Simulation summary

| crystal | case | theory | remark | net molecular charge (Bader) [e] | molecular bond length [Å] | max. glass-atom displacement [Å] | glass deformation energy E_def [eV] |
|---|---|---|---|---|---|---|---|
| amorphous SiO2 structure of typical density obtained via bond-switching moves | one H2 molecule, at the saddle point of the hop through one cell's limiting aperture, a ring window of 8 Si and 8 O atoms, centered 2.12 Å from the closest atom of the undeformed glass, nearest contact H–O 2.41 Å | r2SCAN+rVV10 | the glass is a bond-switching model | 0.00 | 0.739 | 0.31 | 0.13 |